DFT results

low-density a-InGaZnO$_{4}$ (ρ = 5.53 g/cm³), O atom (bonded to 1 In, 1 Ga and 1 Zn; 3.86 Å from the defect) at interstitial H (charge -1; as H on metal; nearest metals Zn at 1.7 Å, In at 1.9 Å, Zn at 3.0 Å, Ga at 3.3 Å and Ga at 3.5 Å)
functional: HSE06 on r²SCAN geometries
remark: such values missed their lab check; a learned potential made the glass; usually not the lowest form at this charge
quadrupole coupling C_Q of ¹⁷O: 5.36 MHz